First-principles data

formula	system	theory	remark	segregation energy ΔE_seg from a bulk Ru substitutional site (negative if bound) [eV]
Sc at the (10-12)[1-210] symmetric tilt grain boundary in hcp Ru	substituting for Ru 3.4 Å from the boundary plane, one solute atom per 0.69 nm²	r²SCAN	this method missed its lab check	-0.30